Computed values

C11H18EuI2N4O3 (P-1) by r2SCAN+U => average europium spin moment with its induced spin polarisation included 7 μB
orthorhombic Li5WBr8 (Cmmm) by r2SCAN+U => average tungsten spin moment with its induced spin polarisation included 3 μB
tetragonal Sr2CoScPO3 (P4/nmm) by DFT-r2SCAN => average cobalt spin moment with its induced spin polarisation included 0.66 μB
rhombohedral MnCo2NiGa4 (R-3m) by DFT-r2SCAN => average manganese spin moment with its induced spin polarisation included 3.4 μB, average cobalt spin moment with its induced spin polarisation included 1.1 μB
ScCoNi2Ga4 (R-3m) by DFT-r2SCAN => average cobalt spin moment with its induced spin polarisation included 1.35 μB
rhombohedral Ba4AgF10 (R-3m) by DFT-r2SCAN => average silver spin moment with its induced spin polarisation included 1 μB
monoclinic NaCoTiSe3 (P21/m) by DFT-r2SCAN => average cobalt spin moment with its induced spin polarisation included 2 μB
cubic ZnMo2O4 (Fd-3m) by DFT-r2SCAN => average molybdenum spin moment with its induced spin polarisation included 2.5 μB
sekaninaite (Fe2Al4Si5O18) by r2SCAN+U => average iron spin moment with its induced spin polarisation included 4 μB
KTlCo2Cl6 (C2/c) by r2SCAN+U+rVV10 => average cobalt spin moment with its induced spin polarisation included 3 μB
tetragonal NdMnPO (P4/nmm) by DFT-r2SCAN => average manganese spin moment with its induced spin polarisation included 3.8 μB
BaMnF4 (I41/amd) by r2SCAN+U => average manganese spin moment with its induced spin polarisation included 5 μB
triclinic CrV(PO4)2F2 (P-1) by r2SCAN+U => average chromium spin moment with its induced spin polarisation included 3 μB
hexagonal FrNiI3 (P63/mmc) by r2SCAN+U+rVV10 => average nickel spin moment with its induced spin polarisation included 2 μB
NaVO2 (C2/m) by DFT-r2SCAN => average vanadium spin moment with its induced spin polarisation included 1.89 μB
orthorhombic EuMg3Ge3 (Cmcm) by r2SCAN+U => average europium spin moment with its induced spin polarisation included 7.05 μB